DFT results

| Crystal | Space group | Case | Theory | Remark | Result |
|---|---|---|---|---|---|
| hexagonal YCuZn | P-62m | - | DFT-PBEsol | - | formation energy -0.3 eV per atom |
| trigonal CrFe<sub>3</sub>Sb<sub>4</sub> | P-3m1 | - | hybrid DFT (HSE06) | - | calculated band gap 0.0 eV |
| tetragonal EuCuGa<sub>3</sub> (100) surface | I4mm | 6.3 Å slab | DFT (r2SCAN) | not the ground state | work function 3.9 eV |
| Ba3Bi4O12 | Im-3 | neutral O interstitial, 38-atom cell | DFT-PBEsol | - | largest shift of a host atom 1.279 Å |
| trigonal HfZrPtSe<sub>6</sub> | P3m1 | Sb substituting for Se (site 6 of 6), 1 in every 24 substituted | hybrid DFT (HSE06) | - | calculated gap between filled and empty levels 0.000 eV |
| Sn3Pb | I-42d | - | PET-MAD-S 1.6 (machine-learned potential) | - | volume 29 Å³ per atom |
| tetragonal YPtAg<sub>2</sub> (100) surface | I4/mmm | 4.0 Å slab | DFT (r2SCAN) | - | surface energy 1.3 J/m² |
| monoclinic MgRh<sub>3</sub>B | C2 | Cd substituting for Mg, 1 in every 6 substituted | HSEsol | - | density of states within about 0.4 eV of the Fermi level 0.499 states/eV per atom |
| orthorhombic InAsS<sub>3</sub> | Pnma | - | HSE06+D3(BJ) | - | calculated widest gap near the Fermi level 1.658 eV; calculated gap between filled and empty levels 1.658 eV |
| rhombohedral InGa<sub>5</sub>P<sub>6</sub> | R3 | neutral P vacancy (site 1 of 4), 24-atom supercell, referenced to the pure elements | hybrid DFT (HSE06) | doubtful: it includes the strain energy of another functional's geometry | formation energy 3.3 eV |
| orthorhombic TiV<sub>3</sub> (001) surface | Cmcm | 6.3 Å slab | vdW-DF-C09 | - | density of states within about 0.2 eV of the Fermi level 1.510 states/eV per atom |
| monoclinic ordered PdTeSe<sub>0.5</sub>S<sub>0.5</sub> (100) surface | P2<sub>1</sub> | 12.2 Å slab | DFT (LDA) | - | work function 5.0 eV |
| orthorhombic Pt<sub>2</sub>B (010) surface | Pnnm | 5.6 Å slab | DFT (r2SCAN) | - | calculated band gap 0.0 eV |
| tetragonal CaYPd<sub>5</sub>Si<sub>2</sub> | P4/mmm | - | DFT (r2SCAN) | - | lattice constant a 4.165 Å; lattice constant c 8.864 Å |
| TaS2H | R3m | sheet, 4 layers | TASK | doubtful | electron affinity 3.8 eV |
| tetragonal Rh<sub>4</sub>Pt (101) surface | I4/m | 9.7 Å slab | DFT (LDA) | - | work function 5.1 eV |
| palladium tetrafluoride | - | thin film exposing the (100) face, roughly 12 angstroms thick | vdW-DF3-opt2 | - | ionization energy 8.9 eV |
| orthorhombic MnFe<sub>2</sub>Co<sub>8</sub>Ni (010) surface | Cmm2 | 10.5 Å slab | hybrid DFT (HSE06) | - | work function 4.1 eV |
| cubic lead polonide (001) surface | Fm-3m | 9.9 Å slab | DFT-PBEsol | - | electron affinity 4.0 eV |
| trigonal Ti<sub>6</sub>Pb<sub>2</sub>O | P-3m1 | Ge substituting for Pb, 1 in every 6 substituted | hybrid DFT (HSE06) | doubtful: it includes the strain energy of another functional's geometry | substitution energy -1.1 eV |
| monoclinic Mg<sub>6</sub>InGa<sub>5</sub> (010) surface | C2/m | 19.3 Å slab | HSEsol | doubtful: it includes the strain energy of another functional's geometry | surface energy 0.8 J/m² |
| hexagonal Mn<sub>5</sub>Rh (10-10) surface | P-62m | 15.1 Å slab | DFT (r2SCAN) | - | calculated band gap 0.0 eV |
| triclinic barium zinc pyrophosphate | P-1 | Hg substituting for Zn, 1 in every 4 substituted | DFT-PBEsol | doubtful: the cell isn't fully relaxed | substitution energy 2.7 eV |
| tetragonal PuIr<sub>2</sub>Si<sub>2</sub> (100) surface | P4/nmm | 4.1 Å slab | optB86b-vdW+SOC | not the ground state | work function 4.4 eV |